Calculated properties

amorphous gallium-zinc oxide (5:1 Ga:Zn), Ga atom (bonded to 4 O; 2.93 Å from the defect) at an O vacancy (charge +2; the missing O was bonded to 2 Ga and 1 Zn; nearest metals Ga at 2.1 Å, Ga at 2.5 Å, Zn at 2.6 Å, Ga at 2.9 Å and Ga at 3.3 Å)
functional: HSE06 on r2SCAN geometries
remark: such values missed their lab check; a learned potential made the glass; includes a lasting rearrangement of the glass
⁷¹Ga NMR quadrupolar coupling parameter C_Q: 13.6 MHz

GaN (P63mc), Se on N's site at the threading edge (a-type) dislocation, Burgers vector 1/3⟨11-20⟩, line along [0001], glide plane (1-100), core structure: 5/7 ring, one defect per 10.4 Å of line
functional: HSE06 on r2SCAN geometries
remark: not checked against measurements
most stable charge state at the dislocation core with the Fermi level 51% of the way up the gap: 1 e
most stable charge state in the bulk with the Fermi level 51% of the way up the gap: 1 e